Formula, Case, Functional, Remark, Activation energy for reaction out of the adsorbed state from the Arrhenius equation at 250 °C [eV], log10[k(250 °C)/s⁻¹] for the adsorbed precursor state reacting, "log k_b (base 10, backward reaction, s⁻¹) at 250 °C", log10 of the reactive sticking probability at 250 °C
methylated amorphous SiO2 with 2.8 Si-CH3/nm² and 1.4 OH/nm² (model of SiOCH), "reaction O-H* + TiCl4 → O-TiCl3* + HCl, supercell area 1.45 nm², p_gas = 10 Pa", transition-state theory on rev-vdW-DF2//r2SCAN+rVV10, this method missed its lab check on sticking probabilities; one patch of a glass that a learned potential made; the slab may have a lower form, 0.36, 9.2, 6.6, -4.5